1. Mg4Al3GaTe4Se6 (space group Cm): BEEF-vdW formation energy referenced to the P3̄m1 phases of Mg₂Ga₂Te₂Se₃ and Mg₂Al₂Te₂Se₃ -0.586 meV/atom
2. Mg4AlGa3Te4Se6 (space group Cm): HSE06+D3(BJ) (remark: doubtful: it includes the strain energy of another functional's geometry) formation energy referenced to the P3̄m1 phases of Mg₂Ga₂Te₂Se₃ and Mg₂Al₂Te₂Se₃ 0.320 meV/atom